Calculated properties

## TaRuCoGa in F-43m, -2% biaxial strain in the (111) plane
PBEsol+SOC results
density of states within about 0.2 eV of the Fermi level: 0.574 states/eV per atom
largest spin moment on one atom: 0.737 μB
largest orbital moment on one atom, in size: 0.033 μB

## CuInGe2O6 in R3
PBEsol results
density of states within about 0.2 eV of the Fermi level: 0.463 states/eV per atom